DFT results

With DFT-PBE, we obtain for 4H hexagonal metallic silver (+6.75% shear strain between [1-100] and [0001]) (remark: doubtful) an average band velocity magnitude at E_F of 12.98 10⁵ m/s and an E(ε) − E(0) of 5.604 meV/atom.